Computed values

Calculations on the band of the O-H stretch of weakly hydrogen-bonded OH bonded to Hf and Si (one mode per cell) at the reacting site after the step O-HfBr3* + H2S → O-HfBr2(SH)* + HBr (earlier: HfBr4 binds at O-H and loses Br as HBr) on Q³ α-cristobalite SiO2(101) surface (4.9 SiOH nm⁻²) (lateral cell size 1.6 nm²) with DFT-PBEsol (remark: such values missed their lab check in r2SCAN+rVV10; the product may have lower forms) yield a harmonic vibrational frequency of 3361 1/cm.